[PET-OMat-S (machine-learned potential)] CdPtSb3 (I4mm), 2D form, 1 layer (remark: doubtful: it includes the strain energy of another functional's geometry): enthalpy of formation = 0.07 eV per atom
[PBE+D2] CrMoC2 (P-3m1) (remark: doubtful: it includes the strain energy of another functional's geometry): enthalpy of formation = -0.03 eV per atom
[PBE+D2] 3R-molybdenum(IV) selenide (R3m), 2D form, 1 layer (remark: doubtful: it includes the strain energy of another functional's geometry): enthalpy of formation = -0.59 eV per atom
[PET-MAD-S 1.6 (machine-learned potential)] AlIn5N4P2 (Cm): enthalpy of formation = -0.24 eV per atom
[SevenNet-l3i5 (machine-learned potential)] Al2BiGa5O12 (R3): enthalpy of formation = -1.96 eV per atom
[PET-OMat-S (machine-learned potential)] D022-TiGa3 (I4/mmm): enthalpy of formation = -0.36 eV per atom
[PBE+D3(BJ)] WSSe (P-3m1): enthalpy of formation = -0.75 eV per atom
[r²SCAN] GaAlIn2O6 (R3) (remark: doubtful: it includes the strain energy of another functional's geometry): enthalpy of formation = -2.21 eV per atom
[PBEsol+D3] CdCaF4 (Pmmn): enthalpy of formation = -3.21 eV per atom
[PET-OMat-S (machine-learned potential)] Al3InSc2N6 (P31m): enthalpy of formation = -1.19 eV per atom
[MACE-MPA-0+D3(BJ) (machine-learned potential)] scheelite-type thorium orthogermanate: enthalpy of formation = -3.02 eV per atom
[GGA-PBE] Rb3CsCl2Br2 (I4/mmm): enthalpy of formation = -1.92 eV per atom